Simulation summary

When GeTaV (P-62m) is calculated with PBEsol+SOC, the DOS within ~0.4 eV of E_F is 0.739 states/eV per atom, the largest single-site spin moment (m_max) is 0.968 μ_B and the maximum magnitude of the site-projected orbital moment is 0.015 μ_B.

We ran vdW-DF2 on a neutral Cu vacancy (VCu) in Cu3IrMg2 (R-3m) (24-atom cell) and found that its DOS within ~0.4 eV of E_F is 0.426 states/eV per atom.